Calculated properties

Compound & Space group & Case & Method & Remark & net magnetic moment of the simulation cell (spin only) [Bohr magnetons] & Largest local spin magnetic moment μ_spin [Bohr magnetons] \\
\hline
B2TaNbO8 & I-4m2 & W substituting for Ta, 1 in 4 & DFT (PBE) & - & 0.998 & 0.639 \\
trigonal Cd₃Zn₃S₄Se₂ & P3m1 & neutral Cd vacancy (site 3 of 3), cell size N_atoms = 36 & DFT (PBEsol) & doubtful & 0.218 & 0.031 \\
tetragonal Hf₂ZrTiO₈ & I4̄2m & neutral Hf vacancy, cell size N_atoms = 24 & PW91 & - & 4 & 0.343 \\
cubic Na₆MnCl₈ & Fm3̄m & neutral Cl vacancy (5-fold site), cell size N_atoms = 30 & PBE+U & - & 9 & 4.638 \\
trigonal ordered Al₀.₅Ga₀.₅N & P3m1 & Ti-on-Al substitution (site 3 of 3), with 8.33% titanium & DFT (PBEsol) & doubtful: the moment doesn't fit the electron count, so bands are partly filled on this k-mesh & 0.875 & 0.496 \\
trigonal B₆Sb₅N & P31m & Si-on-B substitution (site 3 of 3), 1 out of 18 & DFT (PBE) & doubtful & 0.181 & 0.018 \\
MoSe₂ & - & vanadium-on-Mo substitution in a sheet, with 25% vanadium & r2SCAN meta-GGA & doubtful & 0.999 & 0.699 \\
rhombohedral InF₃ & R3̄c & Pb-on-In substitution, 1 out of 8 & r2SCAN meta-GGA & - & 1 & 0.351 \\
monoclinic MgV₂O₆ & C2/m & neutral vanadium vacancy, cell size N_atoms = 27 & DFT-LDA & - & 1 & 0.976 \\
rhombohedral CsLaS₂ & R3̄m & Hf-on-La substitution, 1 out of 7 & r2SCAN meta-GGA & doubtful & 0.221 & 0.019 \\
triclinic TiVP₄O₁₄ & P1 & neutral vanadium on the P site (site 2 of 4), cell size N_atoms = 40 & r2SCAN meta-GGA & - & 2 & 0.812 \\
monoclinic TiSiC₂ & Cm & P-on-C substitution (site 3 of 10), 1 out of 20 & DFT (PBE) & - & 1 & 0.101 \\